Q: What does PET-OMAD-S+D3(BJ) (machine-learned potential) give for ordered In0.5Ga0.5As (R3m) (-4.5% biaxial strain in the (0001) plane)?
A: The strain energy is 42.04 meV/atom and the average in-plane stress (tensile positive) is -6.402 GPa.

Task: estimate the PBEsol result for RbYS2 (R-3m) (+2% biaxial strain in the (11-20) plane, other dimensions held).
Answer: strain energy 7.287 meV/atom and average in-plane stress (tensile positive) 2.074 GPa

Task: estimate the MACE-MPA-0 (machine-learned potential) result for rock-salt AgCl (Fm-3m) (+3% biaxial strain in the (110) plane).
Answer: strain energy 3.446 meV/atom and average in-plane stress (tensile positive) 0.844 GPa

Q: What does PET-OMat-S (machine-learned potential) give for ordered Cd0.5Zn0.5Se0.5Te0.5 (P3m1) (+3% biaxial strain in the (10-10) plane, other dimensions held)?
A: The strain energy is 15.64 meV/atom and the average in-plane stress (tensile positive) is 2.616 GPa.

Task: estimate the PET-OMat-S+D3(BJ) (machine-learned potential) result for an isolated sheet of HfSnSe2S2 (-0.8% uniaxial strain in its plane, at right angles to a shortest lattice vector).
Answer: strain energy 0.440 meV/atom and uniaxial membrane stress (negative in compression) -0.444 N/m

Task: estimate the PET-OMat-S (machine-learned potential) result for NiCu4Al2 (R3m) (+2.25% biaxial strain in the (0001) plane, other dimensions held).
Answer: strain energy 10.67 meV/atom and average in-plane stress (tensile positive) 5.706 GPa

Task: estimate the CHGNet 0.3.0 (machine-learned potential) result for dichromium tritelluride (Cr2Te3) (P-31c) (+3% biaxial strain in the (0001) plane, other dimensions held).
Answer: strain energy 7.589 meV/atom and average in-plane stress (tensile positive) 1.374 GPa

Task: estimate the PBE+D3 result for Al2NP (R3m) (-0.5% uniaxial strain along [11-20]).
Answer: strain energy 0.158 meV/atom and σ (uniaxial, tension positive) -0.721 GPa

Q: What does rigid-ion Morse (force field) give for MgZr2O5 (Cmcm) (-1.5% biaxial strain in the (001) plane)?
A: The strain energy is 8.297 meV/atom and the average in-plane stress (tensile positive) is -6.611 GPa.

Task: estimate the SevenNet-0 (machine-learned potential) result for zinc-blende silver monobromide (+1% biaxial strain in the (001) plane).
Answer: strain energy 0.215 meV/atom and average in-plane stress (tensile positive) 0.114 GPa

Q: What does PET-MAD-S 1.6 (machine-learned potential) give for SnSi3CGe3 (Cm) (+1.2% uniaxial strain along [001])?
A: The strain energy is 1.330 meV/atom and the σ (uniaxial, tension positive) is 1.761 GPa.

Task: estimate the PBE result for ordered In0.75Al0.25N (R3m) (-0.8% biaxial strain in the (0001) plane).
Answer: strain energy 1.729 meV/atom and average in-plane stress (tensile positive) -2.235 GPa

Q: What does PBE give for HfSnO4 (Cmmm) (-0.5% biaxial strain in the (001) plane)?
A: The strain energy is 0.762 meV/atom and the average in-plane stress (tensile positive) is -1.671 GPa.

Task: estimate the Stillinger-Weber (force field) result for an isolated sheet of molybdenum(IV) telluride (MoTe2) (+1.6% uniaxial strain in its plane, at right angles to a shortest lattice vector).
Answer: strain energy 2.337 meV/atom and uniaxial membrane stress (negative in compression) 1.265 N/m

Q: What does LDA give for Ge2As2Te5 (P-3m1) (+1.5% uniaxial strain along [11-20], other dimensions held)?
A: The strain energy is 1.926 meV/atom and the σ (uniaxial, tension positive) is 1.631 GPa.

Task: estimate the MEAM (force field) result for MnFeNi2 (P4/mmm) (-3% biaxial strain in the (001) plane).
Answer: strain energy 14.98 meV/atom and average in-plane stress (tensile positive) -7.083 GPa

Task: estimate the rigid-ion Morse (force field) result for ordered Zr0.5Ti0.5O2 (Cmmm) (+2.25% uniaxial strain along [010]).
Answer: strain energy 8.936 meV/atom and σ (uniaxial, tension positive) 10.68 GPa

Task: estimate the GFN1-xTB (tight binding) result for an isolated sheet of ordered W0.5Mo0.5S2 (-1% biaxial strain in its plane).
Answer: strain energy 2.342 meV/atom and mean in-plane stress (σxx + σyy)/2 (negative in compression) -1.276 N/m

Task: estimate the PBE result for Hf2SeSF4 (P4/mmm) (+1.8% shear strain between [001] and [110]).
Answer: strain energy 0.535 meV/atom and shearing stress (τ) 0.441 GPa

Q: What does PBE give for ScNbN2O (Cmmm) (+2% uniaxial strain along [010], other dimensions held)?
A: The strain energy is 4.554 meV/atom and the σ (uniaxial, tension positive) is 4.653 GPa.

Task: estimate the EDIP (force field) result for 21R-carborundum (R3m) (-1% uniaxial strain along [1-100]).
Answer: strain energy 1.264 meV/atom and σ (uniaxial, tension positive) -3.893 GPa

Q: What does r²SCAN give for β-chromium orthophosphate (+3% biaxial strain in the (001) plane) (remark: not the ground state; doubtful)?
A: The strain energy is 17.38 meV/atom.

Task: estimate the PBEsol result for strontium magnesium tungstate (Sr2MgWO6) (Fm-3m) (+3.6% biaxial strain in the (001) plane, other dimensions held).
Answer: strain energy 28.38 meV/atom and average in-plane stress (tensile positive) 9.811 GPa

Task: estimate the PET-OMAD-S (machine-learned potential) result for caesium silver antimony chloride double perovskite (+1.8% shear strain between [110] and [001]).
Answer: strain energy 0.254 meV/atom and shearing stress (τ) 0.155 GPa

Task: estimate the PBE result for ordered Cd0.625Hg0.375S0.875Se0.125 (R3m) (+4.5% uniaxial strain along [0001]).
Answer: strain energy 10.68 meV/atom and σ (uniaxial, tension positive) 2.913 GPa

Q: What does PET-OMAD-S (machine-learned potential) give for ordered Sn0.125Ge0.625Si0.25 (R3m) (+1.5% biaxial strain in the (0001) plane)?
A: The strain energy is 4.362 meV/atom and the average in-plane stress (tensile positive) is 1.951 GPa.

Task: estimate the GFN1-xTB (tight binding) result for Pb5STe4 (I4/mmm) (+3% uniaxial strain along [100]).
Answer: strain energy 2.601 meV/atom and σ (uniaxial, tension positive) 1.198 GPa

Q: What does r²SCAN+D3(BJ) give for H2SeO4 (P212121) (+0.5% uniaxial strain along [010])?
A: The strain energy is -0.050 meV/atom and the σ (uniaxial, tension positive) is 0.225 GPa.

Task: estimate the PBE result for Ag2PbGeSe4 (I-4) (+2% uniaxial strain along [110]).
Answer: strain energy 0.832 meV/atom and σ (uniaxial, tension positive) 0.443 GPa

Task: estimate the PBEsol result for AlGaO3 (R3c) (+1% biaxial strain in the (11-20) plane).
Answer: strain energy 2.213 meV/atom and average in-plane stress (tensile positive) 4.158 GPa

Task: estimate the PET-OMAD-S+D3(BJ) (machine-learned potential) result for PbCdI4 (P3m1) (+3.6% biaxial strain in the (0001) plane, other dimensions held).
Answer: strain energy 12.39 meV/atom and average in-plane stress (tensile positive) 1.463 GPa

Q: What does PBEsol give for Sc2In3GaN6 (Cm) (+2.4% biaxial strain in the (001) plane)?
A: The strain energy is 12.80 meV/atom and the average in-plane stress (tensile positive) is 6.979 GPa.